vdW-DF-cx run on Hg2Cd4S5Te [C222, orthorhombic], neutral sulfur on the mercury site, supercell size: 24 atoms, reference: pure elements (remark: doubtful: it includes the strain energy of another functional's geometry) finished: formation energy = 2.10 eV
r2SCAN+SOC run on Pd5La2Si2 [P4/mmm, tetragonal], neutral palladium vacancy (12-fold site), supercell size: 36 atoms, reference: pure elements (remark: doubtful: it includes the strain energy of another functional's geometry) finished: formation energy = 1.52 eV
MACE-MPA-0 (machine-learned potential) run on Ru6ScP4 [P-6m2, hexagonal], neutral phosphorus vacancy (9-fold site), supercell size: 33 atoms, reference: pure elements finished: formation energy = 4.18 eV
r2SCAN+D3(BJ) run on Hf4S5Se2Te [Cm, monoclinic], neutral hafnium vacancy (next to 3 S, 1 Se and 2 Te), supercell size: 24 atoms, reference: pure elements (remark: doubtful: the cell, or its vacuum, may be too small for this result) finished: formation energy = 5.45 eV
GGA-PBEsol run on Zn6MgS7 [R3m, rhombohedral], neutral zinc vacancy (site 3 of 6), supercell size: 42 atoms, reference: pure elements (remark: doubtful) finished: formation energy = 4.19 eV
GGA-PBEsol run on SrRuAlO6 [P312], neutral Sr interstitial, 27-atom cell, from the pure elements finished: formation energy = -4.63 eV
GGA-PBEsol run on Ga3AlN3P [Pm], neutral N interstitial, 32-atom cell, from the pure elements finished: formation energy = 2.32 eV
SevenNet-0 (machine-learned potential) run on Sc3Ir2In3 [P-62m], neutral Sc-on-Ir antisite, 24-atom cell, from the pure elements (remark: doubtful) finished: formation energy = 1.46 eV
SevenNet-l3i5+D3(BJ) (machine-learned potential) run on K4H3F [I4/mmm, tetragonal], neutral fluorine vacancy, supercell size: 32 atoms, reference: pure elements finished: formation energy = 5.55 eV
MACE-MPA-0 (machine-learned potential) run on GeSiN2O [Pmm2, orthorhombic], neutral silicon on the germanium site, supercell size: 40 atoms, reference: pure elements finished: formation energy = -2.75 eV
r2SCAN-L run on Al3Mo4 [I4/mmm, tetragonal], neutral molybdenum vacancy (next to 6 Al and 8 Mo), aluminum-rich, 35 atoms/cell (remark: doubtful: it includes the strain energy of another functional's geometry) finished: formation energy = 2.55 eV
SCAN+rVV10 run on Mg15Sc [P-6m2], neutral Mg vacancy (site 5 of 5), 48-atom cell, Sc-rich (remark: doubtful: it includes the strain energy of another functional's geometry) finished: formation energy = 1.08 eV
r²SCAN run on Al3Ir4Fe [P4/mmm, tetragonal], neutral iron vacancy, supercell size: 32 atoms, reference: pure elements finished: formation energy = 0.62 eV
mBEEF run on Hf4RhCu [P4/mmm], neutral Hf vacancy (next to 4 Cu and 9 Hf), 24-atom cell, from the pure elements (remark: doubtful: it includes the strain energy of another functional's geometry) finished: formation energy = 3.54 eV
r²SCAN run on Nb4Ba5LiO15 [R-3m, rhombohedral], neutral oxygen vacancy (site 1 of 3), supercell size: 25 atoms, reference: pure elements finished: formation energy = 6.79 eV
r²SCAN run on Zn2Rh3MgO8 [R-3m, rhombohedral], neutral magnesium on the rhodium site, supercell size: 28 atoms, reference: pure elements finished: formation energy = -3.46 eV
N12 run on SnZr2SiTe2 [P-4m2, tetragonal], neutral zirconium vacancy, supercell size: 24 atoms, reference: pure elements finished: formation energy = 2.99 eV
vdW-DF3-opt1 run on MgHfRh4Zn2 [P4/mmm], neutral Hf vacancy, 32-atom cell, from the pure elements finished: formation energy = 5.23 eV
r²SCAN run on Sc2LaO4 [Fd-3m, cubic], neutral scandium on the lanthanum site, supercell size: 56 atoms, reference: pure elements finished: formation energy = -0.03 eV
SevenNet-l3i5 (machine-learned potential) run on Nb4Ba3O12 [Im-3m, cubic], neutral barium on the niobium site, supercell size: 38 atoms, reference: pure elements finished: formation energy = -0.09 eV
r2SCAN+D3(BJ) run on GaRhZr4 [I422, tetragonal], neutral rhodium on the zirconium site, supercell size: 24 atoms, reference: pure elements finished: formation energy = -0.05 eV
optB88-vdW run on Hf3Ti2Se10 [P-3m1], neutral Se vacancy (site 2 of 5), 45-atom cell, from the pure elements (remark: doubtful: it includes the strain energy of another functional's geometry) finished: formation energy = 2.05 eV
r2SCAN+D3(BJ)-ATM+SOC run on CuPd3Ba8 [R-3m, rhombohedral], neutral barium vacancy (next to 3 Pd), supercell size: 24 atoms, reference: pure elements (remark: doubtful: it includes the strain energy of another functional's geometry) finished: formation energy = 2.19 eV
OFR2 run on NbTi3O8 [Immm], neutral Ti vacancy (site 2 of 2), 36-atom cell, from the pure elements (remark: doubtful: it includes the strain energy of another functional's geometry) finished: formation energy = 6.61 eV